Within ωB97M-V/SMD//B3LYP-D4, the aqueous cleavage of the Si-O bond of SiF3-OTi(OH)3 (a cluster model of a silicate of Ti) by F⁻ (3 further explicit waters, etchant at 1 mol/L, associative path) (remark: this method missed its lab check; includes the metal's uptake of water; the metal may hold too few waters; forms with a further bridge, which can be much lower, were left out) is found to have a Gibbs free energy of the third intermediate (adduct) relative to the separated reactants at 25 °C of -19.7 kJ/mol, a relative Gibbs energy of TS4 (Si-O bond breaking, 25 °C, separated reactants set to zero) of 19.2 kJ/mol and a product-complex free energy at 25 °C, referenced to the free reactants of -5.8 kJ/mol.
Within DLPNO-CCSD(T)/CBS//B3LYP-D4 plus ωB97M-V/SMD solvation, the rupture of the Si–N linkage of Si(NH2)(OH)2-NH2, a molecular model of silicon nitride, by HF together with HCl in aqueous medium (extra explicit H2O: 3, etchant: 1 mol/L, preassociated, mechanism: associative) (remark: this method missed its lab check) is found to have a Gibbs free energy of the third intermediate (adduct) relative to the separated reactants at 25 °C of -126.4 kJ/mol, a relative Gibbs energy of TS4 (Si-N bond breaking, 25 °C, separated reactants set to zero) of -83.6 kJ/mol and a product-complex free energy at 25 °C, referenced to the free reactants of -164.4 kJ/mol.
Within PBE0-D3(BJ)/SMD//B3LYP-D4, Si-N bond breaking by H2O (H2SO4-assisted, aqueous, Si3N4 cluster model Si(NHSiH3)2(OH)-NHSiH3) (extra explicit H2O: 3, etchant: 1 mol/L, preassociated, mechanism: associative) (remark: this method missed its lab check) is found to have a Gibbs free energy of the third intermediate (adduct) relative to the separated reactants at 25 °C of -3.0 kJ/mol.
the aqueous cleavage of the Si-O bond of Si(OSi(OH)3)F2-OSi(OH)3 (a cluster model of SiO2) by acid hydrolysis with H3O⁺ (3 further explicit waters, etchant at 1 mol/L, associative path) was studied in ωB97M-V/C-PCM//B3LYP-D4 (remark: this method missed its lab check; probably too high, as the hydronium must stay beside the bond), where its Gibbs free energy of the third intermediate (adduct) relative to the separated reactants at 25 °C equals 75.2 kJ/mol, its relative Gibbs energy of TS4 (Si-O bond breaking, 25 °C, separated reactants set to zero) equals 76.2 kJ/mol and its product-complex free energy at 25 °C, referenced to the free reactants equals 59.0 kJ/mol.